TaN (space group P-62m) / RPBE on r2SCAN geometries / energy of formation -0.98 eV per atom [experiment: TaN (phase not stated): formation enthalpy = -58.2 kcal/mol (298 K)]
gas-phase negative ion formation via e⁻ + PbCl2 → PbCl + Cl⁻ / r2SCAN-D4//ωB97X-D3(BJ) (remark: not checked against measurements) / thermochemical threshold energy at 0 K -0.12 eV
gas-phase reaction SiCl(CH3)3 + cyclo[NHSiH2NHSiH2] → Si(CH3)3(cyclo[NSiH2NHSiH2]) + HCl, second reactant: a molecular model of a silazane ring of two Si; surface modeled: silicon nitride / PW6B95-D3(BJ)//ωB97X-D3(BJ) (remark: not checked against measurements; a structure keeps a stray imaginary mode) / reaction enthalpy at 298 K 29.2 kJ/mol
P + Nb system (two neutral atoms in free space), lowest-energy state found, zero impact parameter, as a function of c.m. collision energy / scalar-relativistic LDA (remark: not checked against measurements) / distance of closest approach (at 1000 eV) 0.525 Å / distance of closest approach (at 3000 eV) 0.3542 Å